When a substrate-free ZrO2 film with a thickness of 6 cation layers, cut parallel to the (100) plane of the polar Pca21 crystal (polarization along c, H2O adsorbed on both sides, 2 per side per 26 Å² surface cell) is calculated with LDA on r2SCAN+rVV10 geometries (remark: not checked against measurements; sensitive to the arrangement of H), the absolute difference in E_vac between the top and bottom surfaces is 0.00 eV.